[DFT-r2SCAN] TiTaC2 (titanium tantalum carbide) (I4_1/amd): density = 9.86 g/cm³, energy above competing phases = -3 meV/atom, cohesive energy = 7.87 eV/atom, states at Fermi level = 0.27 per eV per atom
[optB86b-vdW] LiBiPoBr2 (R3m): density = 6.08 g/cm³, energy above competing phases = 36 meV/atom
[DFT-PBE] Nb-Pt compound NbPt3 (P6_3/mmc): density = 17.65 g/cm³, energy above competing phases = 21 meV/atom, cohesive energy = 6.55 eV/atom, states at Fermi level = 0.61 per eV per atom
[r2SCAN+rVV10] OsTaTe4 (osmium tantalum telluride) (C2/m): density = 9.19 g/cm³, energy above competing phases = 12 meV/atom, cohesive energy = 4.77 eV/atom, states at Fermi level = 0.38 per eV per atom
[r2SCAN+rVV10] La2NiMnO6 (lanthanum nickel manganese oxide) (P6_3/mmc): density = 6.52 g/cm³, energy above competing phases = 422 meV/atom, cohesive energy = 5.88 eV/atom
[r2SCAN+U] FeSiO3 (P-1): density = 4.76 g/cm³; vs expt.: FeSiO3 (ferrosilite, orthorhombic, Pbca): density = 3.96 g/cm³
[DFT-r2SCAN] Sc-Pt-In compound ScPt2In (I4/mmm): density = 13.06 g/cm³, cohesive energy = 5.46 eV/atom, states at Fermi level = 0.41 per eV per atom
[r2SCAN+rVV10] Tl4Au5Te4 (thallium gold telluride) (C2/m): density = 10.17 g/cm³, cohesive energy = 3.14 eV/atom, states at Fermi level = 0.197 per eV per atom